Calculated properties

## Mo (molybdenum) (Im-3m, cubic), Au solute substituting for Mo at the screw dislocation with Burgers vector 1/2⟨111⟩, Burgers vector 1/2⟨111⟩, line along ⟨111⟩, one defect per 8.1 Å of line
r²SCAN on PBEsol geometries results
remark: this method missed its lab check in other metals
segregation energy to the dislocation, sign chosen so that positive means attraction: 1.07 eV

## wurtzite zinc oxide, Si_Zn-Na_Zn pair, charge +1, atom: Si with 4 O at 1.63 to 1.67 Å, part of the defect
r2SCAN results
ground-state Bader charge of Si: 3.19 e

## Ti-terminated rock-salt TiN(111) / MnP-type NiSi(010) junction, listed from the bottom up, matched at 15:4 surface cells, strained by up to 3%, each crystal's close-packed rows turned from the last one's by 6°
r2SCAN results
remark: an idealized interface
interlayer spacing (between the lower TiN and the upper NiSi): 2.17 Å
shortest N-Si nearest-neighbor distance from the bottom TiN to the top NiSi: 3.31 Å
shortest N-Ni nearest-neighbor distance from the bottom TiN to the top NiSi: 3.27 Å
shortest Ti-Si nearest-neighbor distance from the bottom TiN to the top NiSi: 2.53 Å
shortest Ti-Ni nearest-neighbor distance from the bottom TiN to the top NiSi: 2.41 Å

## pristine Ru(0001), reaction [C2H3O2]* + Hf(MeCp)2Me(OMe) → Me* + [C2H3O2]Hf(MeCp)2(OMe)* (Hf(MeCp)2Me(OMe) = methoxo(methyl)bis(methylcyclopentadienyl)hafnium) at a full inhibitor layer of acetic acid (bound by AcOH → C2H3O2* + ½ H2; 7.6 per nm²), less one molecule per cell,, 1.57 nm² cell
r²SCAN+rVV10 results
remark: not checked against measurements; a higher saddle may lie on the way; an unconfirmed saddle
TS energy relative to separated reactants: 1.64 eV
E_TS − E_IS, with the adsorbed state as initial state (IS): 2.26 eV

## gas-phase reaction Si2Cl6 + HF → Si(SiCl3)FCl2 + HCl
r²SCAN-D4//PBE0-D3(BJ) results
remark: not checked against measurements; the barrier from the reactants' complex may be much higher
one-step enthalpic barrier at 298 K, measured from the isolated reactants: 84.2 kJ mol⁻¹

## gaseous GaMe2(StBu), name: (tert-butanethiolato)dimethylgallium
ωB97M-V//ωB97X-D3(BJ) results
gallium 4p content of the orbital containing the added electron in the relaxed negative ion: 44 %
gallium 4s content of the orbital containing the added electron in the relaxed negative ion: 19 %
sulfur 3p content of the orbital containing the added electron in the relaxed negative ion: 9 %
carbon 2p content of the orbital containing the added electron in the relaxed negative ion: 8 %
hydrogen 1s content of the orbital containing the added electron in the relaxed negative ion: 6 %
fraction of the excess-electron orbital not spanned by the occupied free-atom shells at the anion equilibrium geometry: 11 %

## monoclinic (P21/c) HfO2 with Ga on 12.5% of the cation sites and Nb on 12.5% of the cation sites, stress-free, one quasi-random Hf24Ga4Nb4O64 cell
LDA results
remark: not checked against measurements
ΔE relative to the polar Pca2_1 phase: -51.8 meV per formula unit

## In-Ga-Zn oxide (amorphous, 2:3:1 metal atomic ratio), In atom (neighbours O at 2.07, 2.09, 2.14, 2.15 and 2.46 Å; nearest metal In at 3.27 Å; 4.1 Å from the defect) at an O vacancy holding one H (charge 0; as H on metal; the missing O was bonded to 2 Ga and 1 Zn; nearest metals Zn at 2.1 Å, In at 2.1 Å, In at 2.5 Å, Ga at 3.2 Å and Ga at 3.6 Å)
r2SCAN results
remark: a learned potential made the glass; this form is never the stable one in HSE06
s-orbital spin population in the atom's PAW sphere: 0.003 electrons
p-orbital spin population in the atom's PAW sphere: 0.000 electrons
atomic d spin population ρ_d within the PAW radius: 0.000 electrons